formula  symmetry  method  ΔH_f [eV atom⁻¹]
CrSbO3  Pnma  r2SCAN+U  -1.74
tetragonal Ba-Sr-Hg compound BaSrHg  No. 107  r²SCAN  -0.42